{"formula": "AsMoSb", "sg": "Cmc2₁", "xc": "LDA", "calculated energy gap [eV]": 0.00}
{"formula": "AuLa₃S₆", "sg": "P1̄", "case": "-2.4% biaxial strain in the (001) plane", "xc": "r²SCAN", "calculated energy gap [eV]": 0.93}
{"formula": "MgPt₂Si₂", "sg": "C2/m", "xc": "LDA", "calculated energy gap [eV]": 0.00}
{"formula": "MoTaSe4", "sg": "P-6m2", "xc": "rVV10", "calculated energy gap [eV]": 0.00}
{"formula": "VS₂ (vanadium disulfide)", "sg": "R3m", "case": "-1.2% uniaxial strain along [1-100]", "xc": "LDA", "calculated energy gap [eV]": 0.00}
{"formula": "ILa₃O₄", "sg": "P4/mmm", "xc": "HSE", "calculated energy gap [eV]": 4.04}
{"formula": "Ga3B4P7", "sg": "I-4m2", "xc": "HISS", "calculated energy gap [eV]": 1.47}
{"formula": "CdPb₅S₂Se₄", "sg": "P1", "xc": "TASK", "calculated energy gap [eV]": 1.55}